DFT results

At the DFT-r2SCAN level, FeRuIrGe (space group #11) shows a shear modulus of 91 GPa and an elastic modulus (E) of 243 GPa.

At the DFT-r2SCAN level, CsLi₂Pt₆In₉ (space group #129) shows a calculated density of 9.59 g cm⁻³, an E_hull (compound itself excluded from the hull) of 94 meV per atom, an E_coh of 3.81 eV atom⁻¹ and a density of states at the Fermi energy of 0.32 per eV per atom.

At the DFT-HSE06 level, Na₂CaMo₆Se₈ (space group #1) shows a computed E_g of 1.77 eV.

According to r²SCAN+U, CaFe₂Sb₂(PO₄)₅(SO₄) (space group #1) (remark: the magnetic order is undecided) has a magnetization M of 0.26 μ_B/atom.